Computed values

compound & space group & system & functional & remark & result \\
\hline
molybdenum & Im-3m, cubic & freestanding (110) thin film (t = 2.9 nm), 13 atomic layers, with 7.1 F atoms/nm² adsorbed in an ordered layer on the top face, 300 K, current along [1-1-1] & PBEsol on rescaled r²SCAN geometries & not checked against measurements & ballistic Landauer conductance per width 41.2 G₀/nm; area-normalized ballistic conductance 1.11 ×10¹⁵ S/m²; ballistic conductance per unit area relative to bulk 0.860; conductivity relative to bulk at the same constant relaxation time 0.677; fraction of the adsorbate-free film's ballistic conductance along the same lattice direction 0.838 \\
clean Ge(100)-p(2×2) with buckled dimers & - & band of the Ge-Cl stretch of Cl bonded to Ge (one mode per cell) at the reacting site before the step MoO2Cl* → MoO2* + Cl* (earlier: MoO2Cl2 dissociates at its bond to Cl), 1.3 nm² cell & DFT (PBEsol) & not checked against measurements & absolute IR intensity A per cell (E-field perpendicular to the surface) 4.6 km/mol \\
glassy In2O3 & - & O atom (bonded to 4 In at 2.14 to 2.39 Å), defect-free, quenched sample 5 & LAK on r²SCAN geometries & such values missed their lab check; a learned potential made the glass & ¹⁷O QCC (C_Q) 2.23 MHz \\
Langmuir–Hinshelwood step BH3* + F* → BH2* + HF* on the (0001) surface of Ru precovered with 11.8 F per nm² & - & 1.02 nm² cell & RPBE//rev-vdW-DF2 & not checked against measurements; an adsorbed state may be short-lived & reaction energy for separately adsorbed reactants and products -1.03 eV \\
atomic N adsorbed on fluorinated hexagonal La2O3(0001), with 15.0 F per nm² & - & coverage 0.83 per nm² & RPBE-D3//r²SCAN+rVV10 & not checked against measurements; one of several forms of this termination; the surface is metastable, as it has a lower form; a bond of the surface opens & adsorption energy E_ads (negative = exothermic) -1.94 eV; adsorption energy using one-half the total energy of free N2 as the zero 3.12 eV \\
OH-terminated α-cristobalite SiO2(101) bearing 4.9 single Si–OH groups per square nanometer & - & C atom (in a molecule with no bond to the surface; bonded to 3 H and Si; one of 3 alike) of intact adsorbed SiMe3(OMe), coverage 0.61 per nm² & PBEsol ΔSCF on r²SCAN+rVV10 geometries & not checked against measurements & C 1s CLS relative to the C bound to 3 H and Si in gas-phase SiMe3(OMe) -0.08 eV \\
atomic H adsorbed on Co/Si-terminated CoSi(100) precovered with 1.9 (EtCp) per nm² & - & 1.56 nm² cell & RPBE//rev-vdW-DF2 & the same calculation in rev-vdW-DF2 missed its lab check on clean surfaces & ΔEf (vs. H2(g)) -0.09 eV \\
SiHCl3 adsorbed on bare InP(110) & - & coverage 0.68 per nm², reacted: split into SiHCl2 (on P) and Cl (on In), 1 Si-Cl bond opened & HSE06-D3//r²SCAN+rVV10 & the same calculation in r2SCAN+rVV10 missed its lab check; other products may be lower & reactive adsorption energy from the gas (negative if exothermic) -1.71 eV \\
monoclinic ZrO2 (P21/c) alloyed with Si and Sn at 3.12% and 3.12% of the metal sites, respectively & - & stress-free, one quasi-random Zr30SiSnO64 cell & HSE06 hybrid DFT & not checked against measurements & ε∞ (mean) 4.45 \\
clean anatase TiO2(101) & - & F atom (in F3Si; bonded to Si; one of 2 alike) of reacted SiF4 (split into F3Si (on O and Ti) and F (on Ti)), coverage 0.86 per nm² & PBEsol ΔSCF on r²SCAN+rVV10 geometries & not checked against measurements; other products may be lower & F 1s XPS chemical shift referenced to the F atom bonded to Si in the free SiF4 molecule -2.10 eV \\
amorphous oxide with a metal composition of In:Ga:Zn = 1:4:1 & - & Ga atom (bonded to 4 O at 1.81 to 1.89 Å) (the 3rd highest in coupling of 4 such), defect-free, quenched sample 3 & LAK on r²SCAN geometries & such values missed their lab check; a learned potential made the glass & gallium-71 quadrupolar coupling C_Q 13.6 MHz \\
reaction Rh(MeCp)(chd)* → Rh(MeCp)* + chd* on Rh(100) & - & chd: 1,3-cyclohexadiene & harmonic transition-state theory on RPBE//rev-vdW-DF2 & a ligand is bound by another atom than usual; an adsorbate's ring lies on the surface, and has nearly left its metal; the path may rise further; only an estimate, as no saddle converged & log10 of the reverse rate constant in s⁻¹ at 300 °C, per site at unit coverages -9.7 \\
Pca2_1 Hf0.5Zr0.5O2 (011) slab in vacuum (8 cation layers) & - & polar axis c, Hf and Zr in alternate planes, with 4 H2O taken up on each face per 37 Å² cell & r²SCAN on r²SCAN+rVV10 geometries & the same calculation in r2SCAN+rVV10 missed its lab check; includes the effect of the field from its faces' net charge; the bare film is only metastable & binding energy per adsorbed H2O relative to the pristine film (negative for favorable binding) -1.231 eV \\
cubic yttrium oxide & Ia-3, cubic & (Vac_{O}–Al_{Y}) defect complex, charge -1, spin 1/2, on the Y site with 6 O at a mean 2.28 Å, about C1 symmetry & HSE06 hybrid DFT & - & net unpaired spin on all aluminum atoms combined 0.11 electrons; net unpaired spin on all oxygen atoms combined 0.27 electrons; net unpaired spin on all yttrium atoms combined 0.62 electrons \\
MoH3(O)Cl···AlH2Cl product complex formed by gas-phase ligand exchange between MoH2(O)Cl2 and AlH3 & - & singlet & PW6B95-D3(BJ)//ωB97X-D3(BJ) (ωB97X-V for some structures) & not checked against measurements & 298 K enthalpy referenced to the isolated reactants -218.1 kJ/mol \\
H-Si(111) surface with each top Si atom singly terminated & - & etch step I2(g) → I (on a further Si) + I (on a further Si), with the surface's Si-Si parted, and Si-H formed (the first reaction of I2 near the Si-Si back bond of (*Si)3SiI), 1.15 nm² cell & r²SCAN+rVV10 & - & change Δp in the outward component of the cell's electric dipole moment from the starting surface to the final state with products adsorbed -0.32 e Å \\